Computed values

zinc blende GaN co-doped with 33.3% Ca and 16.7% Nb on the cation sites, relaxed lattice parameters and positions (zero stress), one Ga24Ca16Nb8N48 SQS, no configurational averaging by r2SCAN+rVV10 → effective coordination number of Ga 3.8, mean bond length of Ga 1.967 Å, effective coordination number of Nb 3.8, mean bond length of Nb 1.942 Å, effective coordination number of Ca 3.9, mean bond length of Ca 2.303 Å
Gd-doped layered hexagonal GaN (33.3% of cation sites, layers held flat), Ga32Gd16N48 SQS supercell, one configuration, coherent with wurtzite (0001) at +3% biaxial strain by r2SCAN+rVV10 → effective coordination number of Ga 3.4, mean bond length of Ga 1.952 Å, effective coordination number of Gd 4.4, mean bond length of Gd 2.277 Å, effective coordination number of N 3.1, mean bond length of N 2.003 Å